Calculated properties

A neutral Cu interstitial in rhombohedral La$_{6}$TaO$_{12}$ (R$\bar{3}$, rhombohedral) (38 atoms per supercell) was studied in HISS, where its total magnetic moment per cell equals 1 Bohr magnetons and its maximum site-projected spin moment equals 0.669 Bohr magnetons.